formula & space group & method & Frohlich binding (hole) [meV] & Frohlich binding (electron) [meV] \\
\hline
cubic ordered In0.25Al0.75P & P-43m, #215 & DFT (r2SCAN) & 23 & 18 \\
rhombohedral BiInSe3 & R3m, #160 & DFT (r2SCAN) & 25 & 12 \\
MgZnO2 & Pmc21 & DFT (r2SCAN) & 308 & 86 \\
cubic BaSrMgTeO6 & F-43m, #216 & DFT (r2SCAN) & 263 & 122 \\
zincblende cadmium(II) telluride & - & DFT (r2SCAN) & 15 & 6 \\
cristobalite-like germanium(IV) selenide & I-42d, #122 & DFT (r2SCAN) & 18 & 21 \\
rhombohedral ordered Ga0.5Al0.5P & R3m, #160 & DFT (r2SCAN) & 16 & 13 \\
rh-indium sesquioxide & - & DFT (r2SCAN) & 277 & 59 \\
tetragonal LaYV2O8 & I-4m2, #119 & DFT (r2SCAN) & 265 & 179 \\
BeCdGe2As4 & I-4 & DFT (r2SCAN) & 3 & 3 \\
Hf3TiO8 & P-1 & DFT (r2SCAN) & 291 & 516 \\
monoclinic CuGaTeSe & Cc, #9 & DFT (r2SCAN) & 6 & 3 \\
monoclinic YAl7N8 & Cm, #8 & DFT (r2SCAN) & 311 & 71 \\
MgCd4O5 & I-4 & DFT (r2SCAN) & 119 & 32 \\
triclinic Zn2(PO4)(OH) (zinc hydroxide phosphate) & P-1, #2 & DFT (r2SCAN) & 404 & 133 \\
tetragonal Ag2AlBS4 & I-4, #82 & DFT (r2SCAN) & 39 & 19 \\